DFT results

Formula  Symmetry  Case  Theory  Remark  Result
Zn2SSe  Pmn2_1, no. 31  -  r2SCAN meta-GGA  -  average volume per atom 21.1 Å^3/atom
V4FeSe4  I4/m, no. 87  -  r2SCAN meta-GGA  doubtful  density 6.272 g/cm^3; mean nearest-neighbor separation 2.563 Å; cell length a 9.100 Å; c-axis length 3.680 Å; mean distance d_avg of the 6 nearest atoms from the Se site 2.589 Å
AlTe3  Cmcm, no. 63  -  r2SCAN+D3(BJ)  -  average volume per atom 30.7 Å^3/atom
CdI2-type SiS2  P-3m1  +6.75% shear strain between [0001] and [1-100]  HSE06+D3  -  calculated energy gap 2.16 eV
RuGaO4  P2_1/c, no. 14  -  vdW-DF-cx  -  magnetic moment 0.10 μ_B/atom
BSiAsN4  R3  -  DFT (PBEsol)  doubtful  m_e* 0.92 mₑ
RhNi3Cu4  I4/mmm, no. 139  -  DFT-LDA  -  DOS within ~0.2 eV of E_F 1.545 states/eV per atom; spin polarization near the Fermi level -22.52 %; maximum atom-resolved spin moment 0.282 μ_B
alpha-PbO  P4/nmm  +1% uniaxial strain along [100]  DFT-LDA  -  strain energy per atom 0.057 meV/atom; uniaxial stress (tension positive) 0.096 GPa
Al7Mn3  P3m1, no. 156  -  r2SCAN meta-GGA  -  magnetic moment 1.03 μ_B/atom
K2BaMnV2O8  P-3m1, no. 164  +2% (11-20) biaxial strain, out-of-plane dimension fixed  r2SCAN meta-GGA  doubtful: the result may have an error that comes from the set-up or the analysis  m_e* 1.95 mₑ
HfSe3  P21/m  +1% uniaxial strain along [100]  rev-vdW-DF2  -  strain energy per atom 0.630 meV/atom; uniaxial stress (tension positive) 0.962 GPa
FeMg6Ge2  P-62m  -  DFT-LDA  -  DOS within ~0.2 eV of E_F 0.448 states/eV per atom; spin polarization near the Fermi level -13.57 %; maximum atom-resolved spin moment 1.714 μ_B